{"compound": "NbTa2Ge2Si4", "space_group": "C2", "method": "MACE-MPA-0 (machine-learned potential)", "remark": "without LO-TO splitting", "ω_max(Γ) [1/cm]": 348}
{"compound": "ordered Ge0.75Sn0.25", "space_group": "P-3m1", "system": "+1.6% biaxial strain in (0001), no Poisson relaxation", "method": "GFN1-xTB (tight binding)", "remark": "without LO-TO splitting", "ω_max(Γ) [1/cm]": 230}
{"compound": "TiNbSr2O6", "space_group": "P4/mmm", "method": "PBEsol", "remark": "without LO-TO splitting", "ω_max(Γ) [1/cm]": 676}
{"compound": "AuRbTe2", "space_group": "P63/mmc", "method": "MACE-MPA-0 (machine-learned potential)", "remark": "without LO-TO splitting", "ω_max(Γ) [1/cm]": 128}